* NdB3O6 in C2/c, Co on Nd's site: HSE06 (remark: 4f levels left out) (1+/0) charge transition level above the VBM 0.39 eV, (1+/0) charge transition level below the CBM 6.99 eV, (0/1-) charge transition level above the VBM 1.01 eV, (0/1-) charge transition level below the CBM 6.38 eV, (1-/2-) charge transition level above the VBM 5.63 eV, (1-/2-) charge transition level below the CBM 1.75 eV
* Lu<sub>2</sub>Si<sub>2</sub>O<sub>7</sub> in No. 12, Al-on-Si substitution (Al<sub>Si</sub>): HSE06 ZPL (e⁻ capture at q = 0) 5.32 eV, reorganisation energy λ for electron capture by a centre of charge 0 1.31 eV, average vibrational quantum for electron capture by a centre of charge 0 63 meV, lower bound on the Huang–Rhys factor S for electron capture in charge state 0 20.9, classical CC-diagram barrier to nonradiative electron trapping by a defect of charge 0 3.09 eV, luminescence band maximum for radiative capture of an electron by the defect with charge 0 4.02 eV